DFT results

Crystal; Space group; System; Theory; Result
Ba2Au2HfS5; C2/m; -; PET-MAD-S 1.6 (machine-learned potential); lowest zone-center optical phonon frequency (negative if imaginary) 18.97 cm^-1
HfSiSe; P4/nmm; +2% biaxial strain in (100), no Poisson relaxation; PET-OMat-S (machine-learned potential); lowest zone-center optical phonon frequency (negative if imaginary) 79.59 cm^-1
BaAl2SnO6; P4/mmm; -; SevenNet-0 (machine-learned potential); lowest zone-center optical phonon frequency (negative if imaginary) -80.43 cm^-1
LaPd2Zn2; I4/mmm; -; MACE-MPA-0 (machine-learned potential); lowest zone-center optical phonon frequency (negative if imaginary) 67.60 cm^-1
Co4Pt5Cu; P4/mmm; -; r2SCAN; lowest zone-center optical phonon frequency (negative if imaginary) 44.12 cm^-1
Pt2Cu3Ag2; R3m; -; PET-OMAD-S (machine-learned potential); lowest zone-center optical phonon frequency (negative if imaginary) 36.88 cm^-1
TiMo4In; F-43m; -; PET-OMat-S (machine-learned potential); lowest zone-center optical phonon frequency (negative if imaginary) 126.9 cm^-1
TaIr6Ni2; C2/m; -; MACE-MPA-0 (machine-learned potential); lowest zone-center optical phonon frequency (negative if imaginary) 77.16 cm^-1
Ga2Al4P3As3; P3m1; -; GAM; "lowest zone-center optical phonon frequency (negative if imaginary) 50.38 cm^-1; average high-frequency dielectric constant 8.976; n_avg (long-wavelength limit, mean over directions) 2.996"
CdTlSbS; R3m; -; BLYP; lowest zone-center optical phonon frequency (negative if imaginary) 31.75 cm^-1
NbRu2Al; P4/mmm; -; AM05; lowest zone-center optical phonon frequency (negative if imaginary) 160.4 cm^-1
NaBaCdBi; F-43m; -; PBEsol; lowest zone-center optical phonon frequency (negative if imaginary) 53.18 cm^-1
NaCa3Ta2O9; P-3m1; -; MACE-MPA-0 (machine-learned potential); lowest zone-center optical phonon frequency (negative if imaginary) -205.8 cm^-1
In2Al2PSb3; P4mm; -; PET-OMAD-S (machine-learned potential); lowest zone-center optical phonon frequency (negative if imaginary) -136.0 cm^-1
La2FeAlO6; P4/mmm; -; MACE-MPA-0 (machine-learned potential); lowest zone-center optical phonon frequency (negative if imaginary) -160.9 cm^-1
TaW2Pt; Fm-3m; -; EAM (force field); lowest zone-center optical phonon frequency (negative if imaginary) 119.9 cm^-1